Computed values

CHCHCHCO/Ru(0001) / rev-vdW-DF2 / closest C(ads)–Ru(surf) contact: 2.07 angstrom / closest H(ads)–Ru(surf) contact: 2.01 angstrom / closest O(ads)–Ru(surf) contact: 2.08 angstrom / longest C-H bond length in the adsorbate: 1.15 angstrom / length of the longest C-C bond within the adsorbed species: 1.46 angstrom / intramolecular C–O bond length of the adsorbed species: 1.29 angstrom